When Ti3In (Imm2, orthorhombic) is calculated with GGA-PBEsol, the mean distance from In to its 12 nearest neighbours is 2.919 Å.

We ran GGA-PBE on a LiCaMg2(1 1 0) slab (P4/mmm, tetragonal) (thickness t = 5.1 Å) (remark: doubtful) and found that its density of states within about 0.2 eV of the Fermi level is 0.933 states/eV per atom.

We ran PBE+D3(BJ) on a two-dimensional (2D) nanosheet of NbNBr (P3m1, trigonal) (number of layers: 1) and found that its cleavage energy is 0.5 J/m2.

We ran GGA-PBE on the (110) surface of MnNiAl2 (P4/mmm) (3.9 Å film) (remark: doubtful: it includes the strain energy of another functional's geometry) and found that its surface energy is 1.8 J/m2.

When As substituting for Te (site 1 of 2) in Zr2SSeTe2 (P3m1) (1 in 8) is calculated with PBE+D3(BJ), the substitution energy is 1.0 eV.

We ran rSCAN on a two-dimensional (2D) nanosheet of 2H-WTe2 (P6_3/mmc, hexagonal) (2L) and found that its electron affinity is 3.7 eV.

We ran PET-OMat-S (machine-learned potential) on a neutral Bi vacancy in Bi2Pd (I4/mmm) (27-atom cell, Pd-rich) (remark: doubtful: it includes the strain energy of another functional's geometry) and found that its defect formation energy is -0.1 eV.

We ran GGA-PBEsol on a L10 NiFe(1 1 0) slab (thickness t = 5.2 Å) and found that its work function is 4.8 eV.